Q: What does r2SCAN+rVV10 give for a vacancy of O at the head-to-tail 90° domain wall on (011) in polar orthorhombic (Pca21) Hf0.5Zr0.5O2 (a twin that exchanges b and c, by the operation (a,c,b), cations ordered in planes that alternate along a, charge 0, defect at (0.25, 0.75, 0.75) of the non-polar parent's cell, 3-fold O site, one defect per 75 Å² of wall, wall moving with oxygen staying in its cation tetrahedron) (remark: not checked against measurements; the wall slides freely from some places)?
A: The largest overall uphill energy for the domain wall to get past the defect, easier of the two directions is 0.324 eV and the overall barrier to wall passage through the defect, higher-barrier direction is 0.324 eV.